the aqueous conversion of [Cu(C6H4O2)(OH)(H2O)]⁻ (square planar, doublet, ligand bound by 2 phenolic O) to [Cu(C6H4O2)(OH)]⁻ (T-shaped, doublet, ligand bound by 2 phenolic O), balanced by liquid water; ligand, in any protonation state: catecholate by PBE0-D3(BJ)/SMD//B3LYP-D4 with no outer waters (remark: not checked against measurements) => change in standard Gibbs free energy at 25 °C 26.9 kJ mol⁻¹
the aqueous conversion of [Co(C4H5NO4)(H2O)3] (octahedral, quartet, ligand bound by 1 amine N and 2 carboxyl O) to [Co(C4H5NO4)(H2O)4] (octahedral, quartet, ligand bound by 1 amine N and 1 carboxyl O), balanced by liquid water; ligand, in any protonation state: iminodiacetate by LC-ωPBE-D3(BJ)/SMD//B3LYP-D4 with no outer waters (remark: not checked against measurements) => change in standard Gibbs free energy at 25 °C 40.4 kJ mol⁻¹
aqueous conversion of [Al(C6H8N3O2)(H2O)3]²⁺ (octahedral, singlet, ligand bound by 1 amine N, 1 carboxyl O and 1 ring N, protonated at ring N) to [Al(C6H9N3O2)(OH)(H2O)3]²⁺ (octahedral, singlet, ligand bound by 1 carboxyl O and 1 ring N, protonated at amine N and ring N), balanced by liquid water; ligand, in any protonation state: L-histidinate by LC-ωPBE-D3(BJ)/SMD//B3LYP-D4 with no outer waters (remark: not checked against measurements) => change in standard Gibbs free energy at 25 °C 20.5 kJ mol⁻¹
aqueous conversion of [As(C6H4O2)(OH)4]⁻ (octahedral, singlet, ligand bound by 2 phenolic O) to [AsO2(C6H5O2)(OH)]⁻ (tetrahedral, singlet, ligand bound by 1 phenolic O, protonated at phenolic O), balanced by liquid water; ligand, in any protonation state: catecholate by PBE0-D3(BJ)/SMD//B3LYP-D4 with no outer waters (remark: not checked against measurements) => change in standard Gibbs free energy at 25 °C 8.3 kJ mol⁻¹
the aqueous conversion of [Cd(NH2OH)(OH)(H2O)4]⁺ (octahedral, singlet, ligand bound by 1 amine N, protonated at O on N) to [Cd(NH2OH)(OH)(H2O)3]⁺ (trigonal bipyramidal, singlet, ligand bound by 1 amine N, protonated at O on N), balanced by liquid water; ligand, in any protonation state: hydroxylamine by LC-ωPBE-D3(BJ)/SMD//B3LYP-D4 with no outer waters (remark: not checked against measurements) => change in standard Gibbs free energy at 25 °C 1.9 kJ mol⁻¹
aqueous conversion of [Ni(CH3S)(H2O)5]⁺ (octahedral, triplet, ligand bound by 1 thiol S) to [Ni(CH3S)(H2O)4]⁺ (trigonal bipyramidal, triplet, ligand bound by 1 thiol S), balanced by liquid water; ligand, in any protonation state: methanethiolate by PBE0-D3(BJ)/SMD//B3LYP-D4 with no outer waters (remark: not checked against measurements) => change in standard Gibbs free energy at 25 °C 8.7 kJ mol⁻¹
aqueous conversion of [Al(C2H6O7P2)(H2O)5]⁺ (octahedral, singlet, ligand bound by 1 phosphoryl O, protonated at alcohol O and phosphoryl O ×2) to [Al(C2H6O7P2)(H2O)4]⁺ (octahedral, singlet, ligand bound by 2 phosphoryl O, protonated at alcohol O and phosphoryl O ×2), balanced by liquid water; ligand, in any protonation state: 1-hydroxyethane-1,1-diphosphonate by ωB97M-V/SMD//B3LYP-D4 with 12 explicit outer waters and a learned potential's vibrations (remark: not checked against measurements; unsure by about 10 kJ/mol) => change in standard Gibbs free energy at 25 °C 9.0 kJ mol⁻¹
aqueous conversion of [GeF2(OH)2(H2O)2] (octahedral, singlet) to [GeF2(OH)2] (tetrahedral, singlet), balanced with H2O(l) by r2SCAN-D4/SMD//B3LYP-D4 with no outer waters (remark: not checked against measurements) => change in standard Gibbs free energy at 25 °C -7.5 kJ mol⁻¹
aqueous conversion of [Sr(C2H4O7P2)(H2O)5]²⁻ (distorted square antiprismatic, singlet, ligand bound by 1 alcohol OH and 2 phosphoryl O, protonated at coordinated alcohol O) to [Sr(C2H4O7P2)(H2O)3]²⁻ (octahedral, singlet, ligand bound by 3 phosphoryl O, protonated at alcohol O), balanced by liquid water; ligand, in any protonation state: 1-hydroxyethane-1,1-diphosphonate by PBE0-D3(BJ)/SMD//B3LYP-D4 with no outer waters (remark: not checked against measurements) => change in standard Gibbs free energy at 25 °C 4.4 kJ mol⁻¹
the aqueous conversion of [In(HO2)3(H2O)3] (octahedral, singlet, ligand bound by 3 O, protonated at O ×3) to [In(HO2)3(H2O)2] (trigonal bipyramidal, singlet, ligand bound by 3 O, protonated at O ×3), balanced by liquid water; ligand, in any protonation state: peroxide by ωB97M-V/SMD//B3LYP-D4 with no outer waters (remark: not checked against measurements) => change in standard Gibbs free energy at 25 °C 6.0 kJ mol⁻¹
aqueous conversion of [SrF(OH)(H2O)6] (distorted dodecahedral, singlet) to [SrF(OH)(H2O)4] (trigonal prismatic, singlet), balanced with H2O(l) by PBE0-D3(BJ)/SMD//B3LYP-D4 with no outer waters (remark: not checked against measurements) => change in standard Gibbs free energy at 25 °C 4.1 kJ mol⁻¹
aqueous conversion of [Cu(C3H4N2)(OH)(H2O)3]⁺ (square pyramidal, doublet, ligand bound by 1 ring N, protonated at ring N) to [Cu(C3H4N2)(OH)(H2O)2]⁺ (square planar, doublet, ligand bound by 1 ring N, protonated at ring N), balanced by liquid water; ligand, in any protonation state: pyrazole by PBE0-D3(BJ)/SMD//B3LYP-D4 with no outer waters (remark: not checked against measurements) => change in standard Gibbs free energy at 25 °C 2.8 kJ mol⁻¹
formation of trigonal-bipyramidal [AlF(OH)(H2O)3]⁺(aq) from octahedral [AlF(OH)(H2O)4]⁺(aq) (both singlets), balanced with H2O(l) by PBE0-D3(BJ)/SMD//B3LYP-D4 with no outer waters (remark: not checked against measurements) => change in standard Gibbs free energy at 25 °C 7.5 kJ mol⁻¹
aqueous conversion of [CoCl3(H2O)3]⁻ (distorted octahedral, quartet) to [CoCl3(H2O)]⁻ (tetrahedral, quartet), balanced with H2O(l) by ωB97M-V/SMD//B3LYP-D4 with no outer waters (remark: not checked against measurements) => change in standard Gibbs free energy at 25 °C -23.0 kJ mol⁻¹
aqueous conversion of [Ni(C4H5NO4)(H2O)3] (octahedral, triplet, ligand bound by 1 amine N and 2 carboxyl O) to [Ni(C4H5NO4)(H2O)4] (octahedral, triplet, ligand bound by 1 amine N and 1 carboxyl O), balanced by liquid water; ligand, in any protonation state: L-aspartate by LC-ωPBE-D3(BJ)/SMD//B3LYP-D4 with no outer waters (remark: not checked against measurements) => change in standard Gibbs free energy at 25 °C 26.5 kJ mol⁻¹
aqueous conversion of [Ti(C2O4)(OH)(H2O)3]⁺ (distorted octahedral, singlet, ligand bound by 2 carboxyl O) to [TiO(C2HO4)(H2O)4]⁺ (octahedral, singlet, ligand bound by 1 carboxyl O, protonated at carboxyl O), balanced by liquid water; ligand, in any protonation state: oxalate by r2SCAN-D4/SMD//B3LYP-D4 with no outer waters (remark: not checked against measurements) => change in standard Gibbs free energy at 25 °C 20.6 kJ mol⁻¹